Simulation summary

PBE+D3(BJ) gives Ti-site Sc (ScTi) in 1T-titanium diselenide (P-3m1) (-3.6% biaxial strain in the (0001) plane, 1/9 doping) a lattice parameter a of 3.357 Å, a lattice constant c of 6.021 Å, an average bond length at the dopant site (6 nearest neighbors) of 2.590 Å and an atomic volume change ΔΩ/Ω<sub>0</sub> of 0.369 %. DFT (r2SCAN) predicts that MgCdHgS<sub>3</sub> (P3m1) has a lattice parameter a of 4.124 Å and a lattice constant c of 10.06 Å. rev-vdW-DF2 gives Se-site P (PSe) in ordered MoSe<sub>0.5</sub>Te<sub>1.5</sub> (P3m1) (1 in every 4 substituted) a lattice parameter a of 3.481 Å, a lattice constant c of 13.57 Å, an average bond length at the dopant site (3 nearest neighbors) of 2.426 Å and an atomic volume change ΔΩ/Ω<sub>0</sub> of -1.297 %. DFT (PBE) predicts that Ge-site Sb (SbGe) in ordered Ge<sub>0.2</sub>Si<sub>0.8</sub>C (I-4m2) (1 in every 5 substituted) has a lattice parameter a of 3.145 Å, a lattice constant c of 22.26 Å, an average bond length at the dopant site (4 nearest neighbors) of 2.083 Å and an atomic volume change ΔΩ/Ω<sub>0</sub> of 1.008 %.